Simulation summary

When Si randomly substituted for Rh in orthorhombic Rh1 Si1 [Pnma, #62] (c = 3.0/100 per lattice site, or 6% relative to Rh sites only, static ions, directional average) is calculated with r2SCAN + Kubo-Greenwood on PBEsol geometries (remark: not checked against measurements; may be somewhat high, as the method gives the perfect crystal a resistivity too; the host has few or slow carriers, so it may be off severalfold; a cell changed shape, which a film might not allow), the residual resistivity is 121 μΩ cm and the residual resistivity per defect concentration is 40 μΩ cm per % of sites.

We ran PBEsol on S hopping between interstitial positions in monoclinic Ga1 In1 O4 Zn1 [P2/m, #10] (with its cations ordered, path: the lowest for long-range travel along one line, charge +2) (remark: a rival form or path lies close; not checked against measurements) and found that its lowest principal value of the saddle's elastic dipole less the ground state's orientation average (positive if it expands the crystal) is -3.0 eV, its middle principal value of the saddle's elastic dipole less the ground state's orientation average (positive if it expands the crystal) is 1.2 eV and its highest principal value of the saddle's elastic dipole less the ground state's orientation average (positive if it expands the crystal) is 7.1 eV.

We ran RPBE//rev-vdW-DF2 on BH2OC(CF3)(CHC(CF3)(O)) adsorbed on Ir(211) (remark: the same calculation in rev-vdW-DF2 missed its lab check; a bond is so stretched that an adsorbate may be little more than its pieces; some starts fell apart, so it may be short-lived) and found that its adsorption energy (negative if bound) is -1.13 eV and its formation energy (against BH3(g), H2O(g), CH4(g), HF(g) and H2(g)) is 8.90 eV.

We ran RPBE//rev-vdW-DF2 on AlH(CH3)2Br(a) → AlH(CH3)Br(a) + CH3(a) at the Al-terminated Al3Ta(110) surface (remark: this method puts whole depositions too far uphill) and found that its reaction energy (each species adsorbed separately) is -0.24 eV.

We ran PBEsol on tetragonal Ni11 Zr9 [I4/m, #87] (cell and coordinates from the r²SCAN meta-GGA) and found that its ballistic conductance per area (across the (001) plane) is 0.292 ×10¹⁵ S/m², its ballistic conductance per area (across the (100) plane) is 0.318 ×10¹⁵ S/m², its ballistic conductance per area (across the (110) plane) is 0.318 ×10¹⁵ S/m², its ballistic conductance per area (across the (101) plane) is 0.300 ×10¹⁵ S/m² and its ballistic conductance per area (across the (111) plane) is 0.303 ×10¹⁵ S/m².

When the CoAl(110) slab with one Hf atom substituted at the Al site 2.1 Å below its Al/Co-terminated surface is calculated with rev-vdW-DF2, the height of Hf above the clean surface's top atoms is -2.01 Å, the displacement of Hf from the lattice site is 0.11 Å, the distance from Hf to the nearest Co is 2.46 Å, the distance from Hf to the nearest Al is 2.87 Å, the Bader charge of Hf is 1.20 e and the largest displacement of a host atom is 0.16 Å.

When gaseous NH3 (name: ammonia) is calculated with ωB97X-D3(BJ), the harmonic wavenumber (mode 1 of 6 in ascending order) is 1032 cm-1, the harmonic wavenumber (mode 2 of 6 in ascending order) is 1677 cm-1, the harmonic wavenumber (mode 3 of 6 in ascending order) is 1677 cm-1, the harmonic wavenumber (mode 4 of 6 in ascending order) is 3509 cm-1, the harmonic wavenumber (mode 5 of 6 in ascending order) is 3632 cm-1 and the harmonic wavenumber (mode 6 of 6 in ascending order) is 3632 cm-1.

We ran optB88-vdW on rev-vdW-DF2 geometries on an ordered monolayer of the carboxylic acid C13H26O2 (R-COOH → RCOO* + ½ H2, R = dodecyl) on bare Ta(110) (3.72 molecules per nm², 2 per cell) (remark: not checked against measurements; noisy by about 0.05 eV) and found that its work function of the uncoated surface is 4.99 eV.

We ran HSE06 on the B_Si-C_O complex in α-quartz SiO2 (charge 0, spin 1/2, about C1 symmetry, nucleus: O with 1 B at 1.35 Å and 1 Si at 1.61 Å, 2.46 Å from the atom with the most spin) and found that its principal ¹⁷O hyperfine value (smallest in size) is -19.2 MHz, its principal ¹⁷O hyperfine value (middle in size) is -19.9 MHz, its principal ¹⁷O hyperfine value (largest in size) is -26.2 MHz and its core-polarization part of the isotropic ¹⁷O hyperfine coupling is 1.31 MHz.

When Si_Be in bromellite (BeO) (q = +2, defect density 1×10²⁰ cm⁻³, without phonon-carrier scattering, orientational average) is calculated with HSE06 (partly with r2SCAN force constants) + T-matrix and Boltzmann transport (remark: the same calculation in r2SCAN missed its lab check on dopants that give free carriers; the defect's scattering is probably a little low), the lattice thermal conductivity at 300 K (free paths limited by boundaries to 20 nm) is 44.3 W/(m K), the lattice thermal conductivity at 300 K (free paths limited by boundaries to 100 nm) is 96.0 W/(m K) and the lattice thermal conductivity at 300 K (free paths limited by boundaries to 1000 nm) is 158 W/(m K).

When the product-side complex on the gas-phase pathway from MoOCl4 + Si(OSiH3)3 to MoOCl3 + SiCl(OSiH3)3 (doublet; second reactant: a molecular model of an E′ centre, which is a threefold Si with an unpaired electron; surface modeled: silica) is calculated with ωB97X-D3(BJ), the entropy at 298 K and 1 bar relative to the separated reactants is -222.9 J/(mol K), the Mo-O distance (additional bond between the two reactants) is 2.44 Å, the Mo-O Mayer bond order (additional bond between the two reactants) is 0.14, the total Hirshfeld charge on the first reactant's atoms is -0.18 e and the net spin population on the first reactant's atoms is 0.99.

When S on O's site in ZrO2 [P42/nmc] (with the pure elements as reservoirs) is calculated with HSE06 (remark: an unsure finite-size correction; not checked against measurements), the formation energy with Fermi level at valence band top (charge +6) is -10.32 eV.